## InAuTe$_{2}$ (P1, #1), -1.6% biaxial strain in the (001) plane
PBEsol results
remark: without LO-TO splitting
highest Γ-point phonon frequency: 184 cm⁻¹

## Hf3TiC4 (Pm-3m)
PET-OMAD-S (machine-learned potential) results
remark: without LO-TO splitting
highest Γ-point phonon frequency: 593 cm⁻¹

## TiAu4 (I4/m), -0.75% uniaxial strain along [100]
r²SCAN+SOC results
DOS near E$_{F}$ (about ±0.2 eV): 0.626 states/eV per atom

## MgRuAgSi (F-43m)
PBEsol results
room-temperature resistivity: 18.5 μΩ cm

## NaCsPH (P3m1, #156), at 1 GPa
PBEsol+D4 results
wavenumber of the lowest-lying optical phonon at the Brillouin zone centre (negative if imaginary): 103.3 cm⁻¹
average high-frequency dielectric constant: 5.032
polarization-averaged long-wavelength refractive index: 2.243

## AlCa$_{2}$Ba (P4/mmm, #123)
LDA results
formation energy: -0.11 eV/atom

## Ni$_{4}$PdCo (P2/m, #10)
LDA results
remark: doubtful: it includes the strain energy of another functional's geometry
alloy formation enthalpy from the I4/mmm parent compounds CoNi$_{2}$ and PdNi$_{2}$: 35.93 meV atom⁻¹

## AlGa$_{4}$AgSe$_{8}$ (P-42m, #111)
HSE06 results
formation energy: -0.71 eV/atom